First-principles data

[r2SCAN on HSE06 geometries] wurtzite AlN (P63mc), Ca on Al's site next to Mg on Al's site, charge -1, spin 1/2, about Cs symmetry, nucleus: N with 4 Al at 1.86 to 1.91 Å, 2.8 Å from the atom with the most spin, mean of 2 alike: ¹⁴N NQCC = 0.12 MHz, net spin within the atom's Voronoi cell = 0.051 electrons